Computed values

Al2As5BGa2 [R3m] by PBEsol -> min. optical phonon freq. at Γ (imag. as negative) 43.90 1/cm, Tr(κL)/3 at 300 K 15.78 W m-1 K-1, lattice contribution to the thermal conductivity normal to the c axis at 300 K 17.67 W m-1 K-1, mean κ_lat of the monoisotopic crystal at T = 300 K 15.95 W m-1 K-1
RhSSc [F-43m] by MACE-MPA-0 (machine-learned potential) -> elastic tensor component C11 119.8 GPa, elastic tensor component C12 120.5 GPa, elastic tensor component C44 -5.03 GPa
Cu4PtTi [F-43m] by PBEsol (remark: doubtful: two programs disagree under PBEsol) -> direction-averaged ωp 2.231 eV, ρ0λ averaged over transport directions 34.53 10⁻¹⁶ Ω m²
BiMg4P2Rb [R-3m] by PBEsol -> min. optical phonon freq. at Γ (imag. as negative) 53.20 1/cm
BRe [Pnma] by PBEsol (remark: without LO-TO splitting) -> highest Γ-point phonon frequency 729 1/cm
CoCuAl [I4mm], -2.4% uniaxial strain along [110] by BEEF-vdW -> average volume per atom 12.0 Å3/atom
LuS4Ta [C2/c] by PBEsol -> min. optical phonon freq. at Γ (imag. as negative) 69.69 1/cm
In5La2Rh4Zn [Cmmm] by HSEsol -> computed band gap 0.00 eV
InO6Sc3Y2 [C2/m] by HSE06 -> average volume per atom 16.2 Å3/atom
Ba3O2P2Se6 [P-3m1], +1.5% biaxial strain in the (0001) plane by r2SCAN (remark: without LO-TO splitting) -> highest Γ-point phonon frequency 1085 1/cm
Cu3S2Sn2 [R-3m] by PBEsol -> elastic tensor component C33 149.9 GPa, elastic tensor component C44 19.42 GPa, VRH Poisson's ratio 0.330, polycrystalline longitudinal sound velocity 3.768 km s⁻¹, transverse elastic wave velocity in the polycrystal 1.897 km s⁻¹, Debye temperature from elastic constants 245.6 K
Mg4IrPdGe2 [P-6m2] by MACE-MPA-0 (machine-learned potential) -> shear modulus (VRH average) 43.89 GPa, E_VRH 112.6 GPa, elastic tensor component C11 162.3 GPa, elastic tensor component C12 92.51 GPa, elastic tensor component C13 34.19 GPa, elastic tensor component C33 144.1 GPa